When an ordered monolayer of the carboxylic acid C5H10O2 (R-COOH → RCOO* + H*, R = butyl, H* on a surface anion) on bare GaN(10-10) is calculated with optB88-vdW on rev-vdW-DF2 geometries (remark: this kind of calculation missed its lab check), the packing density with the lowest energy per molecule (out of 2.43, 3.04 and 4.06) is 3.04 molecules/nm².

When an ordered monolayer of the phosphonic acid C12H24F3O3P (R-PO(OH)2 → RPO3H* + ½ H2, R = 12,12,12-trifluorododecyl) on uncoated NiAl(110) substrate is calculated with BEEF-vdW on rev-vdW-DF2 geometries (remark: this kind of calculation missed its lab check), the packing density with the lowest energy per molecule (out of 2.89, 3.46 and 4.33) is 4.33 molecules/nm².

When an ordered monolayer of the thiol C11H25NS (R-SH → RS* + ½ H2, R = 11-aminoundecyl) on uncoated RuAl(110) substrate is calculated with BEEF-vdW on rev-vdW-DF2 geometries (remark: this kind of calculation missed its lab check; r2SCAN+rVV10's magnetism here may be an artefact), the packing density with the lowest energy per molecule (out of 3.19, 3.99 and 5.32) is 3.99 molecules/nm².

When an ordered monolayer of the alcohol C8H18O (R-OH → RO* + H*, R = octyl, H* on a surface anion) on bare wurtzite ZnO(10-10) is calculated with r2SCAN+rVV10 on rev-vdW-DF2 geometries (remark: this kind of calculation missed its lab check; at one density or more, protons moved, so the layer isn't quite the equation's product), the packing density with the lowest energy per molecule (out of 2.98, 3.98 and 4.47) is 2.98 molecules/nm².

We ran rev-vdW-DF2 on an ordered monolayer of the alcohol C18H38O (R-OH → RO* + ½ H2, R = octadecyl) on pristine (111) facet of Pt (remark: this kind of calculation missed its lab check) and found that its packing density with the lowest energy per molecule (out of 3.75, 4.28 and 5) is 3.75 molecules/nm².

When an ordered monolayer of C6H6O (R-OH → RO* + H*, R = phenyl, H* on a surface anion) on uncoated AlN(10-10) substrate is calculated with rev-vdW-DF2 (remark: this kind of calculation missed its lab check), the packing density with the lowest energy per molecule (out of 2.59, 3.24 and 4.32) is 3.24 molecules/nm².

We ran rev-vdW-DF2 on an ordered monolayer of the sulfonic acid C4H10O3S (R-SO3H → RSO3* + H*, R = butyl, H* on a surface anion) on bare rutile TiO2(110) (remark: this kind of calculation missed its lab check; sensitive to the slab's thickness; at one density or more, not every molecule is bonded to the surface; at one density or more, protons moved, so the layer isn't quite the equation's product) and found that its packing density with the lowest energy per molecule (out of 2.61, 3.49 and 5.23) is 2.61 molecules/nm².

We ran rev-vdW-DF2 on an ordered monolayer of the sulfonic acid C4H10O3S (R-SO3H → RSO3* + ½ H2, R = butyl) on pristine (111) facet of Ni (remark: this kind of calculation missed its lab check) and found that its packing density with the lowest energy per molecule (out of 3.21, 3.85 and 4.81) is 3.21 molecules/nm².

We ran BEEF-vdW on rev-vdW-DF2 geometries on an ordered monolayer of the thiol C11H22S (R-SH → RS* + ½ H2, R = undec-10-enyl) on bare Rh(111) (remark: this kind of calculation missed its lab check) and found that its packing density with the lowest energy per molecule (out of 4.02, 4.6 and 5.36) is 4.02 molecules/nm².